DFT results

B on In's site next to interstitial H in zinc-blende InP in F-43m (charge 0, spin 1/2, about C3v symmetry, nucleus: In with 4 P at 2.55 to 2.56 Å, 6.29 Å from the atom with the most spin, mean of 3 alike) was studied in DD-PBE0 on HSE06 geometries (remark: this charge is never the stable one; the isotropic part lacks core polarization), where its isotropic ¹¹⁵In hyperfine coupling a equals 31.9 MHz and its axial ¹¹⁵In hyperfine coupling b (A∥ = a + 2b) equals 3.16 MHz.
Within DD-PBE0 on HSE06 geometries, a Tc dopant on an In site in c-In2O3 (charge +1, spin 3/2, on the In site with 6 O at a mean 2.18 Å, about S6 symmetry, nucleus: In with 6 O at 2.12 to 2.22 Å, 3.84 Å from the atom with the most spin, mean of 6 alike) (remark: the isotropic part lacks core polarization) is found to have an isotropic ¹¹⁵In hyperfine coupling a of 15.0 MHz and an axial ¹¹⁵In hyperfine coupling b (A∥ = a + 2b) of 0.71 MHz.
An Au dopant on a Ga site in InGaZnO4 in No. 10 (Ga and Zn ordered in rows, charge -1, spin 1/2, about Cs symmetry, nucleus: In with 6 O at 2.15 to 2.22 Å, 3.64 Å from the atom with the most spin, mean of 2 alike) was studied in hybrid DFT (HSE06) (remark: the isotropic part lacks core polarization), where its isotropic ¹¹⁵In hyperfine coupling a equals -4.32 MHz and its axial ¹¹⁵In hyperfine coupling b (A∥ = a + 2b) equals 0.59 MHz.